According to PET-MAD-S 1.6 (machine-learned potential), In7P6As in R3m has a minimum optical phonon frequency ω_min at the Γ point (imaginary modes negative) of 28.10 cm⁻¹, an average κL at 300 K of 33.96 W/(m K), a κph(300 K) perpendicular to the c axis of 35.46 W/(m K), a κph ∥ c at 300 K of 30.95 W/(m K) and an isotropic average of the lattice thermal conductivity tensor at 300 K in the absence of isotopic disorder of 34.09 W/(m K). At the SevenNet-l3i5 (machine-learned potential) level, WZrSi₂ (tungsten zirconium silicide) in Imm2, #44 shows a minimum optical phonon frequency ω_min at the Γ point (imaginary modes negative) of -77.72 cm⁻¹. At the hybrid DFT (HSE06) level, intermetallic MgAu₂ZnAl in P3m1, #156 shows a minimum optical phonon frequency ω_min at the Γ point (imaginary modes negative) of 74.89 cm⁻¹. According to DFT (PBEsol), Cd₆ZnSe₇ (cadmium zinc selenide) in R3m, #160 has a minimum optical phonon frequency ω_min at the Γ point (imaginary modes negative) of 19.15 cm⁻¹. At the PET-OMAD-S (machine-learned potential) level, MgPtSi (magnesium platinum silicide) in P4/nmm, #129 shows a minimum optical phonon frequency ω_min at the Γ point (imaginary modes negative) of 48.05 cm⁻¹. At the optB88-vdW level, intermetallic PdAl₂ in Fm-3m, #225 (+3.6% (001) biaxial strain, out-of-plane dimension fixed) shows a minimum optical phonon frequency ω_min at the Γ point (imaginary modes negative) of 187.5 cm⁻¹. According to DFT (PBEsol), Sr₂SH₂ in P-3m1, #164 has a minimum optical phonon frequency ω_min at the Γ point (imaginary modes negative) of 101.1 cm⁻¹, a mean electronic dielectric constant ε∞ of 4.269, a long-wavelength index of refraction (isotropic average) of 2.066 and a ne − no of 0.008. At the hybrid DFT (HSE06) level, Zn₂KBO₃Cl₂ in R32, #155 (-0.75% equibiaxial strain in (0001)) shows a minimum optical phonon frequency ω_min at the Γ point (imaginary modes negative) of 45.08 cm⁻¹. At the PET-OMAD-S (machine-learned potential) level, B19 VPt in Pmma (+1.5% uniaxial strain along [001]) shows a minimum optical phonon frequency ω_min at the Γ point (imaginary modes negative) of 94.17 cm⁻¹. At the DFT (PBEsol) level, In₃AgSb₂Te₂ in P-4m2, #115 (+2% equibiaxial strain in (001)) shows a minimum optical phonon frequency ω_min at the Γ point (imaginary modes negative) of 29.04 cm⁻¹. According to SevenNet-l3i5 (machine-learned potential), B₄PAs₂Sb in R3m, #160 (-0.5% equibiaxial strain in (11-20)) has a minimum optical phonon frequency ω_min at the Γ point (imaginary modes negative) of 78.91 cm⁻¹. At the DFT (r2SCAN) level, CaMgSF2 in P4mm shows a minimum optical phonon frequency ω_min at the Γ point (imaginary modes negative) of 137.1 cm⁻¹ and a κph(300 K) perpendicular to the c axis of 9.284 W/(m K).